When trigonal Au3CsSe2 in P-3m1 is calculated with r²SCAN+rVV10, the crystallographic density Dx is 8.33 g/cc, the energy relative to competing phases is -1 meV atom⁻¹ and the cohesive energy is 3.41 eV per atom.
When L21 InAg2Er is calculated with r2SCAN, the formation enthalpy is -0.41 eV per atom.